Calculated properties

CsZr4N5 [P-6m2]
functional: r2SCAN+rVV10
net spin moment: 0.00 μB/atom